formula & symmetry & method & elastic shear modulus [GPa] & elastic modulus [GPa] \\
\hline
Ta$_{2}$WS$_{6}$ & #8 & r²SCAN & 28 & 69 \\
PbTiI$_{6}$ & #2 & r²SCAN+rVV10 & 9 & 23 \\
IrPt$_{4}$Cu$_{9}$Ga$_{2}$ & #139 & r²SCAN+rVV10 & 71 & 192 \\
Mn$_{9}$Al & #123 & r²SCAN & 51 & 127 \\
Na$_{8}$GaAl$_{4}$HSi$_{6}$BO$_{26}$F & #1 & r²SCAN & 33 & 83 \\
Pr2ZrS5 & Pnma & r²SCAN & 42 & 108 \\
rubidium niobate (RbNbO$_{3}$) & #221 & r²SCAN & 128 & 314 \\
MgNi & #227 & r²SCAN & 55 & 134 \\
Ti6Mo2N7 & P4/mmm & r²SCAN & 186 & 463 \\
Cu$_{2}$WO$_{4}$ & #15 & r²SCAN & 32 & 83 \\
La$_{4}$Ac$_{2}$CuW$_{2}$O$_{13}$Cl$_{5}$ & #2 & r²SCAN+rVV10 & 52 & 134 \\
SrMg$_{2}$As$_{2}$ & #164 & r²SCAN+rVV10 & 41 & 97 \\
BaZr$_{2}$RuGe & #129 & GGA-PBEsol & 21 & 49 \\
Cs$_{2}$InGaTeS$_{3}$ & #15 & r²SCAN+rVV10 & 9 & 25 \\
La3Y2Hf5N10 & R-3m & r²SCAN & 139 & 339 \\
NiAl$_{2}$TiO$_{6}$ & #146 & r²SCAN+U & 119 & 304 \\
La$_{3}$SbO$_{7}$ & #63 & r²SCAN & 69 & 175 \\
Ca$_{6}$Sn$_{2}$O & #225 & r²SCAN & 39 & 91 \\
Hf$_{2}$Os$_{3}$Al$_{2}$ & #139 & r²SCAN & 141 & 351 \\
CsYIr4Si4 & P4/mmm & r²SCAN & 55 & 133 \\
KDyP$_{2}$O$_{7}$·2H$_{2}$O & #14 & r²SCAN & 20 & 52 \\
Na5YSb4Te10 & I41/a & r²SCAN & 20 & 50 \\
sulvanite (Cu$_{3}$VS$_{4}$) & - & r²SCAN & 28 & 70 \\
Lu4Hf3S12 & C2/m & r²SCAN+D4 & 22 & 56 \\
Ba$_{2}$Nb$_{7}$O$_{10}$ & #139 & r²SCAN & 101 & 257 \\
Ac$_{3}$SbTe$_{3}$ & #198 & r²SCAN+rVV10 & 31 & 77 \\
YBi$_{3}$O$_{6}$ & #121 & r²SCAN+U & 34 & 86 \\
La$_{2}$BeO$_{4}$ & #139 & r²SCAN & 92 & 236 \\
CsCa$_{2}$Cu$_{9}$As$_{5}$ & #187 & GGA-PBEsol & 27 & 72 \\
ZnWN$_{2}$ & #160 & r²SCAN & 121 & 316 \\
MgB7 & Cmmm & r²SCAN+rVV10 & 142 & 337 \\
MnTiN$_{2}$ & #13 & r²SCAN & 98 & 252 \\